Formula & Space group & System & Functional & Remark & Result \\
\hline
Mg₆IrRh₂ & #164 & - & HSE06 & - & mean density of states in a window of roughly ±0.2 eV centred on EF 0.259 states/eV per atom \\
TaCo₂B₂ & #139 & -1.5% (110) biaxial strain & LDA & - & mean density of states in a window of roughly ±0.2 eV centred on EF 0.559 states/eV per atom \\
TaTi2MoP4 & Pmm2 & - & PBEsol+SOC & - & mean density of states in a window of roughly ±0.2 eV centred on EF 0.656 states/eV per atom; maximum local spin moment 0.217 μ_B; largest magnitude of the atomic orbital moment μL 0.002 μ_B \\
Ag₂CuIn & #44 & - & HSE06 & - & mean density of states in a window of roughly ±0.2 eV centred on EF 0.253 states/eV per atom; avg. Fermi velocity vF 14.08 10⁵ m/s \\
Hf₂SbS & #160 & - & r2SCAN & - & mean density of states in a window of roughly ±0.2 eV centred on EF 0.572 states/eV per atom; avg. Fermi velocity vF 5.165 10⁵ m/s; free-carrier plasma energy averaged over all directions 4.880 eV; ωp (basal plane) 4.844 eV; c-axis unscreened plasma energy 4.953 eV; direction-averaged ρλ 12.29 10⁻¹⁶ Ω m² \\
B19′ NiTi & - & uniaxially strained by +2% along [100] & LDA & - & mean density of states in a window of roughly ±0.2 eV centred on EF 0.780 states/eV per atom; avg. Fermi velocity vF 2.259 10⁵ m/s \\
CuRh₂ & #164 & - & rev-vdW-DF2 & - & mean density of states in a window of roughly ±0.2 eV centred on EF 1.179 states/eV per atom; avg. Fermi velocity vF 3.833 10⁵ m/s \\
Zr₅Ta & #189 & - & LDA & - & mean density of states in a window of roughly ±0.2 eV centred on EF 1.344 states/eV per atom \\
In2AlNAs2 & P3m1 & - & HSE06 & - & mean density of states in a window of roughly ±0.2 eV centred on EF 0.065 states/eV per atom; Voigt–Reuss–Hill shear modulus 32.47 GPa; Hill Young's modulus EH 85.50 GPa; second-order elastic constant C11 121.2 GPa; second-order elastic constant C12 54.75 GPa; second-order elastic constant C13 47.10 GPa \\
CoNiCd₂ & #123 & - & PBEsol & - & mean density of states in a window of roughly ±0.2 eV centred on EF 1.112 states/eV per atom; avg. Fermi velocity vF 2.460 10⁵ m/s; spin polarization around the Fermi energy -68.27 %; Voigt–Reuss–Hill shear modulus 42.31 GPa; Hill Young's modulus EH 114.5 GPa; second-order elastic constant C11 182.1 GPa \\
La₄Cu₃Ge & #25 & - & r2SCAN & - & mean density of states in a window of roughly ±0.2 eV centred on EF 1.070 states/eV per atom \\
Ca₄Fe & #221 & - & r²SCAN+SOC & - & mean density of states in a window of roughly ±0.2 eV centred on EF 0.655 states/eV per atom; maximum local spin moment 2.781 μ_B; largest magnitude of the atomic orbital moment μL 0.053 μ_B \\
MoRu2 & I4/mmm & - & r2SCAN & - & mean density of states in a window of roughly ±0.2 eV centred on EF 1.233 states/eV per atom; avg. Fermi velocity vF 4.415 10⁵ m/s; free-carrier plasma energy averaged over all directions 7.755 eV; ωp (basal plane) 8.172 eV; c-axis unscreened plasma energy 6.844 eV; direction-averaged ρλ 4.495 10⁻¹⁶ Ω m² \\
BaMgIn₃ & #119 & +0.5% (001) biaxial strain & r2SCAN & - & mean density of states in a window of roughly ±0.2 eV centred on EF 0.319 states/eV per atom; energy relative to the unstrained structure 0.375 meV/atom; average in-plane normal stress (+ tensile, − compressive) 0.381 GPa \\
ZrNb₂ & #63 & - & LDA & - & mean density of states in a window of roughly ±0.2 eV centred on EF 1.388 states/eV per atom \\
CaMgAl & #129 & P = 2 GPa & HSE06 & doubtful & mean density of states in a window of roughly ±0.2 eV centred on EF 0.399 states/eV per atom \\
Fe₆SbSi & #123 & - & r2SCAN & doubtful: it relaxed to a cell whose proportions differ from the given one's by over 8% & mean density of states in a window of roughly ±0.2 eV centred on EF 0.590 states/eV per atom; spin polarization around the Fermi energy -41.52 %; Voigt–Reuss–Hill shear modulus 36.01 GPa; Hill Young's modulus EH 97.79 GPa; second-order elastic constant C11 221.1 GPa; second-order elastic constant C12 121.6 GPa \\
La₂CdSi & #47 & - & WC & - & mean density of states in a window of roughly ±0.2 eV centred on EF 0.830 states/eV per atom \\
TiTa₂W & #123 & same cell size and shape as TiTa₂Cr & HISS+SOC & - & mean density of states in a window of roughly ±0.2 eV centred on EF 0.880 states/eV per atom; avg. Fermi velocity vF 4.689 10⁵ m/s \\
Ti₂TaBi & #123 & - & LAK & - & mean density of states in a window of roughly ±0.2 eV centred on EF 0.853 states/eV per atom; avg. Fermi velocity vF 3.205 10⁵ m/s \\
ScVB₄ & #71 & same cell size and shape as ScTaB₄ & HSE06 & - & mean density of states in a window of roughly ±0.2 eV centred on EF 0.175 states/eV per atom \\
Ni2Co3Pd & P-6m2 & - & r2SCAN & - & mean density of states in a window of roughly ±0.2 eV centred on EF 0.945 states/eV per atom; spin polarization around the Fermi energy -70.57 %; maximum local spin moment 2.037 μ_B \\
Sc₃MoRu₄ & #123 & - & r2SCAN & - & mean density of states in a window of roughly ±0.2 eV centred on EF 0.465 states/eV per atom \\
Mg₃Ca & #139 & - & r²SCAN+SOC & - & mean density of states in a window of roughly ±0.2 eV centred on EF 0.562 states/eV per atom \\